MACE-MPA-0 (machine-learned potential) gives Hf₂CrRh (space group P4/mmm, No. 123) a minimum optical phonon frequency ω_min at the Γ point (imaginary modes negative) of 74.97 cm⁻¹.
MACE-MPA-0 (machine-learned potential) gives HfZr2N (space group Cmc21) a minimum optical phonon frequency ω_min at the Γ point (imaginary modes negative) of 69.57 cm⁻¹.
GGA-PBEsol gives TiCoGe (space group P6₃mc, No. 186) a minimum optical phonon frequency ω_min at the Γ point (imaginary modes negative) of 133.4 cm⁻¹.
GGA-PBEsol predicts that Pb2CdSeTe2 (space group P3m1) has a minimum optical phonon frequency ω_min at the Γ point (imaginary modes negative) of 49.53 cm⁻¹.
PET-OMat-S (machine-learned potential) predicts that Ge₄C (space group C2/m, No. 12) has a minimum optical phonon frequency ω_min at the Γ point (imaginary modes negative) of 64.28 cm⁻¹.
PET-OMAD-S (machine-learned potential) gives Sc₂HfIr₃ (space group P4/mmm, No. 123) a minimum optical phonon frequency ω_min at the Γ point (imaginary modes negative) of 69.57 cm⁻¹.
MACE-MPA-0 (machine-learned potential) gives RhCo₃Pt (space group R3m, No. 160) a minimum optical phonon frequency ω_min at the Γ point (imaginary modes negative) of 55.98 cm⁻¹.
GGA-PBEsol gives BaPt₄Si₄ (space group I4/m, No. 87) a minimum optical phonon frequency ω_min at the Γ point (imaginary modes negative) of 33.09 cm⁻¹.
MEAM (force field) gives Fe₃Co₂Ni₂ (space group R3m, No. 160) a minimum optical phonon frequency ω_min at the Γ point (imaginary modes negative) of 53.56 cm⁻¹.
PET-OMat-S (machine-learned potential) predicts that Ta₂Ni₅ (space group Ibam, No. 72) has a minimum optical phonon frequency ω_min at the Γ point (imaginary modes negative) of -27.55 cm⁻¹.
GGA-PBEsol predicts that CaMgTaN3 (space group P21/m) has a minimum optical phonon frequency ω_min at the Γ point (imaginary modes negative) of -73.13 cm⁻¹.
GGA-PBEsol predicts that Ti₄CrGe₃ (space group I4/mcm, No. 140) has a minimum optical phonon frequency ω_min at the Γ point (imaginary modes negative) of 90.06 cm⁻¹.
GGA-PBEsol gives Ca₄Al₂N (space group I4₁/amd, No. 141) a minimum optical phonon frequency ω_min at the Γ point (imaginary modes negative) of 76.99 cm⁻¹.
MACE-MPA-0+D3(BJ) (machine-learned potential) predicts that Hf₃PtS₈ (space group P2/m, No. 10) has a minimum optical phonon frequency ω_min at the Γ point (imaginary modes negative) of 47.22 cm⁻¹.
PET-MAD-S 1.6 (machine-learned potential) predicts that Cd₄ZnSeTe₄ (space group Cm, No. 8) has a minimum optical phonon frequency ω_min at the Γ point (imaginary modes negative) of 30.67 cm⁻¹.
GGA-PBEsol gives Ti3Ga2N (space group P4132) a minimum optical phonon frequency ω_min at the Γ point (imaginary modes negative) of 108.8 cm⁻¹.
rVV10 predicts that In₂ZrI₆ (space group R3̄, No. 148) has a minimum optical phonon frequency ω_min at the Γ point (imaginary modes negative) of 19.55 cm⁻¹.
PET-OMat-S (machine-learned potential) gives Cs2Cu2SSe (space group Amm2) a minimum optical phonon frequency ω_min at the Γ point (imaginary modes negative) of 29.11 cm⁻¹.
SevenNet-0 (machine-learned potential) predicts that HfAgZn (space group P4/nmm, No. 129) (remark: doubtful: it relaxed to a cell whose proportions differ from the given one's by over 8%) has a minimum optical phonon frequency ω_min at the Γ point (imaginary modes negative) of 52.84 cm⁻¹.
PET-OMAD-S (machine-learned potential) gives CaAs₂ (space group Pnma, No. 62) a minimum optical phonon frequency ω_min at the Γ point (imaginary modes negative) of 45.60 cm⁻¹.
EAM (force field) predicts that Ta₄Pt (space group I4/m, No. 87) has a minimum optical phonon frequency ω_min at the Γ point (imaginary modes negative) of 93.97 cm⁻¹.
MEAM (force field) predicts that Pd₁₃Ni₂ (space group P1̄, No. 2) has a minimum optical phonon frequency ω_min at the Γ point (imaginary modes negative) of 84.51 cm⁻¹.
PET-MAD-S 1.6 (machine-learned potential) predicts that B₄PAsSb₂ (space group R3m, No. 160) has a minimum optical phonon frequency ω_min at the Γ point (imaginary modes negative) of 79.88 cm⁻¹.
EAM (force field) gives MoPt₆Ni₅ (space group Immm, No. 71) a minimum optical phonon frequency ω_min at the Γ point (imaginary modes negative) of 53.95 cm⁻¹.
BEEF-vdW gives RhPt₂Zn₃ (space group P4/mmm, No. 123) a minimum optical phonon frequency ω_min at the Γ point (imaginary modes negative) of 75.63 cm⁻¹.
GGA-PBEsol gives Cd₄ZnSe₅ (space group R3m, No. 160) a minimum optical phonon frequency ω_min at the Γ point (imaginary modes negative) of 24.68 cm⁻¹.
PET-OMat-S (machine-learned potential) predicts that K₂CdGeSe₄ (space group I4̄, No. 82) has a minimum optical phonon frequency ω_min at the Γ point (imaginary modes negative) of 35.00 cm⁻¹.
BEEF-vdW gives Sc₂IrAl (space group P4/mmm, No. 123) a minimum optical phonon frequency ω_min at the Γ point (imaginary modes negative) of 132.2 cm⁻¹.
GGA-PBEsol predicts that Sc₆NiZn₅ (space group Cmmm, No. 65) has a minimum optical phonon frequency ω_min at the Γ point (imaginary modes negative) of 59.97 cm⁻¹.
GGA-PBEsol predicts that Ti₃Ru (space group Fm3̄m, No. 225) has a minimum optical phonon frequency ω_min at the Γ point (imaginary modes negative) of 171.7 cm⁻¹.
GGA-PBEsol gives Au₄Ag (space group C2/m, No. 12) a minimum optical phonon frequency ω_min at the Γ point (imaginary modes negative) of 76.05 cm⁻¹.
GGA-PBEsol gives MgCoZn₁₂ (space group C2/m, No. 12) a minimum optical phonon frequency ω_min at the Γ point (imaginary modes negative) of 53.32 cm⁻¹.